When an O atom (bonded to 1 In, 1 Ga and 2 Zn; 3.58 Å from the defect) at an O vacancy (charge 0; the missing O was bonded to 1 In, 1 Ga and 2 Zn; nearest metals Ga at 1.7 Å, In at 1.8 Å, Zn at 2.5 Å, Zn at 2.6 Å and Ga at 3.4 Å) in a-InGaZnO4 cooled at a rate of 270 × 10¹² K/s is calculated with r2SCAN meta-GGA (remark: not checked against measurements; a learned potential made the glass; with the core hole its sign may differ), the initial-state oxygen 1s core-electron binding energy minus its mean value in the film without defects is 0.38 eV and the initial-state oxygen 1s core-electron binding energy minus that of the same atom without the defect is 0.10 eV.